Simulation summary

Within BLYP, IrLaYSr$_{2}$ (P4/mmm) is found to have a volume per atom of 40 Å^3/atom.
Sn$_{2}$Ag (Pnnm) was studied in rev-vdW-DF2 (remark: doubtful: it includes the strain energy of another functional's geometry), where its formation energy per atom equals 0.2 eV/atom.
Within HSE06, Ca4BiSeSI (I-4m2) is found to have a m$_{e}$* of 0.32 m_e.
Within ωB97X, ZnMgSe$_{2}$ (R$\bar{3}$m) (under biaxial strain of -3.6% in the (10$\bar{1}$0) plane) is found to have a computed smallest direct gap of 5.842 eV.